DFT results

trigonal K2MgCoH6 (space group P-3m1), under 7.5 GPa by PBEsol+DMFT -> largest local d moment surviving at long times in the paramagnet 0.322 μB, largest instantaneous d-electron local moment 1.232 μB, ratio of the quasiparticle effective mass to the band mass 1.393
trigonal BaNiO2 (space group P3_121), in the BaZnO2 lattice by PBEsol+DMFT -> largest local d moment surviving at long times in the paramagnet 1.878 μB, largest instantaneous d-electron local moment 1.915 μB
monoclinic Co5Mn2 (space group C2/m), in the Co5Pd2 lattice by PBEsol+DMFT -> largest local d moment surviving at long times in the paramagnet 3.048 μB, largest instantaneous d-electron local moment 3.362 μB
tetragonal ScCr2Ge2 (space group I4/mmm) by PBEsol+DMFT -> largest local d moment surviving at long times in the paramagnet 1.387 μB, largest instantaneous d-electron local moment 2.417 μB, ratio of the quasiparticle effective mass to the band mass 2.553
A15 Nb3Si (space group Pm-3n), +0.8% uniaxial strain along [001] by PBEsol+DMFT -> largest local d moment surviving at long times in the paramagnet 0.140 μB, largest instantaneous d-electron local moment 1.728 μB, ratio of the quasiparticle effective mass to the band mass 1.113
tetragonal CoCu3Pt4 (space group P4/mmm), in the CoCu3Al4 lattice by PBEsol+DMFT -> largest local d moment surviving at long times in the paramagnet 1.774 μB, largest instantaneous d-electron local moment 1.970 μB
tetragonal YMnFeGe2 (space group I-4m2), ε_biax = +1.5% in the (001) plane, all other strains zero by PBEsol+DMFT -> largest local d moment surviving at long times in the paramagnet 2.452 μB, largest instantaneous d-electron local moment 2.898 μB
tetragonal Zr4NiIn (space group P4/mcc), under 6 GPa by PBEsol+DMFT -> largest local d moment surviving at long times in the paramagnet 0.032 μB, largest instantaneous d-electron local moment 1.055 μB, ratio of the quasiparticle effective mass to the band mass 1.019
orthorhombic Mn3Ir4Ga (space group Pmmm), -2.4% (001) biaxial strain by PBEsol+DMFT -> largest local d moment surviving at long times in the paramagnet 2.709 μB, largest instantaneous d-electron local moment 3.102 μB
orthorhombic NbPd2 (space group Immm) by PBEsol+DMFT -> largest local d moment surviving at long times in the paramagnet 0.134 μB, largest instantaneous d-electron local moment 1.764 μB, ratio of the quasiparticle effective mass to the band mass 1.115
tetragonal Ba2CuO2F2 (space group I4/mmm), under 2 GPa by PBEsol+DMFT -> largest local d moment surviving at long times in the paramagnet 0.772 μB, largest instantaneous d-electron local moment 0.907 μB
tetragonal FeRhPt (space group I4mm), sheared by +2.4% between the [001] and [100] axes by PBEsol+DMFT (remark: not the ground state) -> largest local d moment surviving at long times in the paramagnet 2.247 μB, largest instantaneous d-electron local moment 2.636 μB
hexagonal CoNi2InSb (space group P-6m2), under uniaxial strain of -0.75% in the [1-100] direction by PBEsol+DMFT -> largest local d moment surviving at long times in the paramagnet 0.231 μB, largest instantaneous d-electron local moment 1.347 μB, ratio of the quasiparticle effective mass to the band mass 1.480
tetragonal VFe3 (space group I4/mmm) by PBEsol+DMFT -> largest local d moment surviving at long times in the paramagnet 1.553 μB, largest instantaneous d-electron local moment 2.269 μB, ratio of the quasiparticle effective mass to the band mass 3.168
Fe2CoPd3 (space group P2/m) by PBEsol+DMFT -> largest local d moment surviving at long times in the paramagnet 2.835 μB, largest instantaneous d-electron local moment 2.966 μB
TiNi4Ag (space group F-43m), at 10 GPa by PBEsol+DMFT -> largest local d moment surviving at long times in the paramagnet 0.091 μB, largest instantaneous d-electron local moment 1.631 μB, ratio of the quasiparticle effective mass to the band mass 1.508